{"compound": "monoclinic Mn2TiS4", "space_group": "Cm, no. 8", "method": "r2SCAN", "energy of formation [eV per atom]": -1.24}
{"compound": "RuIrZnGe", "space_group": "F-43m", "method": "r2SCAN", "plasma frequency [eV]": 6.58, "rms Fermi velocity [×10⁵ m/s]": 9.30, "resistivity times mean free path [×10⁻¹⁶ Ω m²]": 10.8}
{"compound": "HfRhSi", "space_group": "Pnma", "method": "r2SCAN", "states at the Fermi level per eV per atom of its element (Hf 5d)": 0.91, "states at the Fermi level per eV per atom of its element (Rh 4d)": 0.60, "states at the Fermi level per eV per atom of its element (Si 3p)": 0.29}
{"compound": "rhombohedral Sr3ZnPtO6", "space_group": "R-3c, no. 167", "method": "r2SCAN", "bulk modulus [GPa]": 121}
{"compound": "hexagonal Ca6PtBi2", "space_group": "P-62m, no. 189", "method": "r2SCAN+rVV10", "resistivity times mean free path along worst axis [×10⁻¹⁶ Ω m²]": 114, "spin polarisation of current [%]": 8}
{"compound": "orthorhombic Zr2GaTe", "space_group": "Cmcm, no. 63", "method": "r2SCAN+rVV10", "mean interband ε2 from 800 to 2500 nm": 21}
{"compound": "monoclinic SrSn3S4", "space_group": "Pm, no. 6", "method": "r2SCAN+rVV10", "shear modulus [GPa]": 24.8, "Young's modulus [GPa]": 62.0, "Poisson ratio": 0.25, "density [g/cm³]": 4.77, "hydrostatic bulk modulus [GPa]": 40.3, "universal anisotropy index": 1.2}
{"compound": "monoclinic CeFe2TiO6", "space_group": "P21/c, no. 14", "method": "r2SCAN+U", "calculated least direct gap [eV]": 1.03}
{"compound": "orthorhombic SrCaCuGe2Si", "space_group": "Fmmm, no. 69", "method": "r2SCAN", "nearest neighbours (Cu–Si) [Å]": 2.33, "nearest neighbours (Cu–Ge) [Å]": 2.36, "nearest neighbours (Ca–Si) [Å]": 3.26, "nearest neighbours (Sr–Cu) [Å]": 3.26}
{"compound": "tetragonal La9YMg2", "space_group": "P4/mmm, no. 123", "method": "r2SCAN", "shear modulus [GPa]": 17.5, "Young's modulus [GPa]": 43.2, "Poisson ratio": 0.23, "density [g/cm³]": 5.48, "hydrostatic bulk modulus [GPa]": 26.9, "universal anisotropy index": 0.53}
{"compound": "orthorhombic Hf3In5", "space_group": "Cmmm, no. 65", "method": "r2SCAN", "elastic constant (C11) [GPa]": 149, "elastic constant (C12) [GPa]": 65.4, "elastic constant (C13) [GPa]": 79.0, "elastic constant (C22) [GPa]": 146, "elastic constant (C23) [GPa]": 62.3, "elastic constant (C33) [GPa]": 147}
{"compound": "Sc2InIrO8", "space_group": "Cmmm", "method": "r2SCAN", "plasma frequency [eV]": 0.85, "rms Fermi velocity [×10⁵ m/s]": 1.57, "resistivity times mean free path [×10⁻¹⁶ Ω m²]": 111, "lowest plasma frequency [eV]": 0.57, "highest plasma frequency [eV]": 0.99, "resistivity times mean free path along best axis [×10⁻¹⁶ Ω m²]": 88.3}
{"compound": "KCe(NH2)4", "space_group": "C2/c", "method": "r2SCAN", "site moments (Ce) [μB]": 0.96}
{"compound": "tetragonal Zr5Ge2Te", "space_group": "I4/mcm, no. 140", "method": "r2SCAN", "bulk modulus [GPa]": 128}
{"compound": "orthorhombic SrMg2MnSe4", "space_group": "Cmcm, no. 63", "method": "r2SCAN", "distance to the next valence band of its spin [eV]": 0.15}
{"compound": "monoclinic Yb4Ni10Ga21", "space_group": "C2/m, no. 12", "method": "r2SCAN", "mean Bader basin volume (Yb) [Å³]": 14.7, "mean Bader basin volume (Ni) [Å³]": 14.2, "mean Bader basin volume (Ga) [Å³]": 15.4}
{"compound": "monoclinic Ti2V4C3S3", "space_group": "C2/c, no. 15", "method": "HSE06", "calculated band gap [eV]": 0.41}
{"compound": "tetragonal SrMgSb2", "space_group": "P4/nmm, no. 129", "method": "r2SCAN+rVV10", "volume [Å³ per atom]": 29.6}
{"compound": "RbK2LaF6", "space_group": "R3", "method": "r2SCAN", "hole mass (in the ab plane) [m_e]": 19, "hole mass (along c) [m_e]": 21}
{"compound": "tetragonal Cs3O(NO2)", "space_group": "I4cm, no. 108", "method": "r2SCAN", "electron mass (in the ab plane) [m_e]": 16, "electron mass (along c) [m_e]": 31}
{"compound": "hexagonal ThRhAs", "space_group": "P63mc, no. 186", "method": "r2SCAN", "energy of formation [eV per atom]": -1.31}
{"compound": "rhombohedral Ga2S3", "space_group": "R-3m, no. 166", "method": "r2SCAN+rVV10", "hole mass (in the ab plane) [m_e]": 2.9, "hole mass (along c) [m_e]": 0.36}
{"compound": "ZnGa3Al12", "space_group": "P4/mmm", "method": "r2SCAN", "reflectance (450 nm) [%]": 91, "reflectance (550 nm) [%]": 90, "reflectance (633 nm) [%]": 89, "reflectance (650 nm) [%]": 88}
{"compound": "tetragonal AgCu2InS4", "space_group": "I-42m, no. 121", "method": "r2SCAN", "volume [Å³ per atom]": 20.5}